DFT results

[r2SCAN-D4/SMD//B3LYP-D4] aqueous cleavage of the Sn-O bond of Sn(OH)3-OIn(OH)2(H2O) (a cluster model of an oxide of In, Ga, Zn or Sn, such as IGZO or ITO) by oxalic acid, pathway with the entering group first bound to the metal, at 1 M etchant with 3 more explicit waters (remark: this method missed its lab check; includes the metal's uptake of water; the metal may hold too few waters; forms with a further bridge, which can be much lower, were left out): ΔG_RC relative to isolated reactants (T = 25 °C) = -32.5 kJ/mol, ΔG(separated reactants → intermediate) at 25 °C, with the bond still intact and a new ligand other than water on the metal = -79.5 kJ/mol, free energy of the second transition state (Sn–O bond breaking) relative to the isolated reactants at 25 °C = -12.2 kJ/mol, relative free energy of the product complex (PC) at 25 °C, with the sum of the isolated reactants set to zero = -29.6 kJ/mol
[ωB97M-V/C-PCM//B3LYP-D4] Si nitride Si-N bond cleavage by F⁻ (Si(NH2)2(OH)-N(SiH3)2 cluster, water as solvent), associative pathway, 3 additional explicit waters, etchant concentration 1 mol/L (remark: this method missed its lab check): ΔG_RC relative to isolated reactants (T = 25 °C) = 19.4 kJ/mol, ΔG_TS1 relative to the sum of the isolated reactants (Si–F bond making, T = 25 °C) = 49.7 kJ/mol, Gibbs free energy change for forming the intermediate adduct from the separated reactants at 25 °C = 35.5 kJ/mol, free energy of the second transition state (Si–N bond breaking) relative to the isolated reactants at 25 °C = 83.0 kJ/mol, relative free energy of the product complex (PC) at 25 °C, with the sum of the isolated reactants set to zero = 15.7 kJ/mol
[ωB97M-V/SMD//B3LYP-D4] aqueous cleavage of the Si-Si bond of SiH3-SiH3 (a cluster model of silicon) by water (helped by F⁻), 3 extra explicit H2O, [etchant] = 1 M, direct route, no adduct (remark: this method missed its lab check): ΔG_RC relative to isolated reactants (T = 25 °C) = 28.1 kJ/mol, ΔG(separated reactants → intermediate) at 25 °C, with the bond cleaved and a new substituent on the central atom = 86.3 kJ/mol, Gibbs energy ΔG at 25 °C of transition state 2 (3 hydrogen transfers) referenced to infinitely separated reactants = 91.5 kJ/mol, relative free energy of the product complex (PC) at 25 °C, with the sum of the isolated reactants set to zero = -56.1 kJ/mol
[PBE0-D3(BJ)/SMD//B3LYP-D4] the aqueous cleavage of the Si-Si bond of SiH-Si across the dimer of a nine-atom cage cut from Si(100) and capped with H (a cluster model of silicon) by HF, 3 further explicit waters, etchant at 1 mol/L, direct path with no adduct (remark: this method missed its lab check): ΔG_RC relative to isolated reactants (T = 25 °C) = 25.4 kJ/mol, ΔG(separated reactants → intermediate) at 25 °C, with the bond cleaved and a new substituent on the central atom = 93.6 kJ/mol, relative free energy of the product complex (PC) at 25 °C, with the sum of the isolated reactants set to zero = -13.5 kJ/mol